First-principles data

cubic MgHg<sub>3</sub>Se<sub>4</sub> in #215
functional: r2SCAN with spin-orbit coupling
Δ<sub>SO</sub> (r2SCAN+SOC): 0.269 eV
VB-edge spin splitting Δ<sub>v</sub> from r2SCAN: 11 meV
r²SCAN spin-splitting energy ΔE at the CBM: 0.000 meV
r2SCAN k-linear spin-splitting coefficient at the CBM: 0.00 eV Å
r2SCAN Rashba fraction of the CBM spin texture: 0.00 %

orthorhombic TiPdGe in #62, (111)-oriented surface
functional: r²SCAN
surface energy γ: 1.87 J/m^2